When Pb2Ge3 (C2/m) (with the lattice vectors of Sn2Ge3) is calculated with SOGGA, the electronic DOS in a window of about ±0.2 eV centered on the Fermi energy is 0.138 states/eV per atom.

When MgZn2O3 (I-4m2) (-1.5% biaxial strain parallel to (110)) is calculated with DFT (r2SCAN), the volume per atom is 11.7 A^3/atom.

We ran AM05 on PdIn (Pm-3m) (remark: without LO-TO splitting) and found that its maximum zone-center phonon frequency (no LO-TO splitting) is 147 cm⁻¹.

We ran DFT (PBEsol) on Sc6Al2CO (Fm-3m) and found that its bulk modulus is 108 GPa.